Q: What does DFT (r2SCAN) give for the Zr_Sc defect in Sc2HfRh9 (space group P4/mmm, no. 123) (on 1 of 8 sublattice sites)?
A: The substitution energy is -0.33 eV.

Task: estimate the DFT (r2SCAN) result for the Co2B(100) surface (space group I4/mcm, no. 140) (4.9 Å thick film).
Answer: DOS near EF (about ±0.2 eV) 0.912 states/eV per atom, degree of spin polarisation around EF -74.11 % and maximum site-projected spin moment 1.713 Bohr magnetons

Q: What does hybrid DFT (HSE06) give for the H_i^0 defect in Han purple (BaCuSi2O6) (space group I4/mmm, no. 139) (40 atoms per supercell, pure elements as reference) (remark: doubtful: it includes the strain energy of another functional's geometry)?
A: The formation energy E_f is 2.12 eV.

Task: estimate the r²SCAN+D3(BJ) result for the V_Se^0 defect (site 2 of 2) in TiPt2S2Se4 (space group P-3m1, no. 164) (cell size N_atoms = 36).
Answer: DOS near EF (about ±0.4 eV) 0.344 states/eV per atom

Q: What does DFT-PBEsol give for Pd4Pt2AlIn (space group I4/mmm, no. 139)?
A: The longitudinal sound speed in the polycrystalline material is 4.652 km s⁻¹, the transverse wave speed cT in a polycrystalline solid is 2.195 km s⁻¹ and the Debye temperature (elastic) is 297.8 K.

Task: estimate the HSE12s result for Cs4Pb4I9Br3 (space group Pm, no. 6) (remark: doubtful: it includes the strain energy of another functional's geometry).
Answer: mixing enthalpy with respect to Pnma CsPbBr3 and Pnma CsPbI3 8.575 meV per atom

Q: What does DFT-PBEsol give for the CdHg4S2Se3(100) surface (space group I-4m2, no. 119) (6.4 Å thick film)?
A: The ionization energy is 5.28 eV.

Q: What does DFT (r2SCAN) give for La8Ag2Al (space group C2/m)?
A: The unit-cell parameter a is 18.96 angstrom, the lattice parameter b is 5.292 angstrom, the c lattice constant is 7.533 angstrom, the density ρ is 6.385 g/cm³, the mean NN distance is 3.101 angstrom and the angle between the a and c axes of the conventional cell is 111.3 deg.

Q: What does PET-OMat-S (machine-learned potential) give for Ta4Cr3 (space group P6/mmm, no. 191)?
A: The isotropic shear modulus μ (Hill approximation) is 93.71 GPa, the VRH Young's modulus is 246.6 GPa, the C11 is 352.7 GPa, the C12 is 160.7 GPa, the C13 is 153.1 GPa and the C33 is 366.4 GPa.

Q: What does DFT (r2SCAN) give for the BaV2O6(010) surface (space group C2/m, no. 12) (7.5 Å thick film)?
A: The calculated min. direct gap is 3.367 eV.

Q: What does DFT (r2SCAN) give for the LaCoPdP2(110) surface (space group P4/nmm, no. 129) (4.1 Å thick film)?
A: The surface energy is 1.19 J/m².

Q: What does hybrid DFT (HSE06) give for the FePdNi(100) surface (space group I4mm, no. 107) (5.2 Å thick film) (remark: doubtful: it includes the strain energy of another functional's geometry)?
A: The surface energy is 1.59 J/m².